Formula	System	Method	Remark	log10 of the forward rate constant from the adsorbed state (s⁻¹) at 250 °C
a-HfO<sub>2</sub> with an OH site density of 6.7 sites/nm²	reaction O-[C3H9Si]* + GaMe3 → O-GaMe2* + [C3H9Si]Me (GaMe3 = trimethylgallium) at a full inhibitor layer of (dimethylamino)trimethylsilane (bound by SiMe3(NMe2) + H* → SiC3H9* + C2H7N; 2.5 per nm²), 1.19 nm² cell, gas at 10 Pa	transition-state theory on HSE06-D3(BJ)//r²SCAN+rVV10	not checked against measurements; one patch of a glass that a learned potential made; with estimated vibrations	-12.3